We ran r²SCAN on the (001) surface of silver nickel oxide AgNiO$_{2}$ (space group C2/c, No. 15) (9.9 Å film) and found that its net magnetic moment μ is 0.25 μ_B/atom. When KGeVCl$_{6}$ (space group P312, No. 149) is calculated with GGA-PBEsol, the formation energy from the elements is -1.33 eV atom⁻¹. We ran MACE-MPA-0 (machine-learned potential) on the strontium bismuth oxide Sr$_{2}$Bi$_{2}$O$_{5}$ (space group Pnma, No. 62) and found that its mean atomic volume is 20.4 A^3/atom. We ran r²SCAN on substitutional Ag on the Mn site (11-fold site) in manganese germanide Mn$_{2}$Ge (space group P6$_{3}$/mmc, No. 194) (25% Ag) and found that its mean density of states in a window of roughly ±0.4 eV centred on E$_{F}$ is 0.598 states/eV per atom, its spin polarization near E$_{F}$ is -47.97 %, its total spin magnetic moment of the cell is 11.65 μ_B and its highest spin magnetic moment among all atomic sites is 4.022 μ_B. We ran r²SCAN on substitutional vanadium on the Ge site in half-Heusler TiPtGe (space group F-43m, No. 216) (12.5% V) and found that its total spin magnetic moment of the cell is 1 μ_B and its highest spin magnetic moment among all atomic sites is 1.503 μ_B. We ran HSE12s on the (100) surface of cesium tantalum oxide Cs$_{3}$TaO$_{4}$ (space group I-42m, No. 121) (15.3 Å film) and found that its ionization energy is 5.68 eV. When the (010) surface of Co2Pt4CuAl (space group Cm) (5.4 Å film) is calculated with HSE, the net magnetic moment μ is 0.63 μ_B/atom. We ran DFT-LDA on V7Co6 (space group R-3m) (remark: doubtful: it includes the strain energy of another functional's geometry) and found that its formation energy from the elements is -0.19 eV atom⁻¹. When the (100) surface of LaPd4Sn2 (space group P42/mnm) (12.0 Å film) is calculated with GGA-PBEsol, the E$_{surf}$ is 1.45 J/m^2. We ran DFT-LDA on In substituting for Si in HfWSi (space group Pnma) (1 in 8) and found that its mean density of states in a window of roughly ±0.4 eV centred on E$_{F}$ is 0.373 states/eV per atom. When the magnesium hafnium tin oxide Mg$_{2}$HfSnO$_{6}$ (space group R3, No. 146) is calculated with HSE, the theoretical maximum gap around the Fermi energy is 5.686 eV and the theoretical ε(lowest unoccupied) − ε(highest occupied) is 5.686 eV. When the Ru-Ir-Co compound RuIrCo$_{3}$ (space group Imm2, No. 44) is calculated with vdW-DF-cx, the mean density of states in a window of roughly ±0.2 eV centred on E$_{F}$ is 1.426 states/eV per atom, the spin polarization near E$_{F}$ is 9.57 % and the highest spin magnetic moment among all atomic sites is 0.658 μ_B.